Simulation summary

the aqueous cleavage of the Si-N bond of SiCl(OH)2-NHSiH3 (a cluster model of nitride with leftover Cl) by water, 3 further explicit waters, in pure water, associative path by LC-ωPBE-D3(BJ)/SMD//B3LYP-D4 (remark: this method missed its lab check) -> relative Gibbs energy of the post-reaction complex (25 °C, separated reactants as zero) -17.3 kJ/mol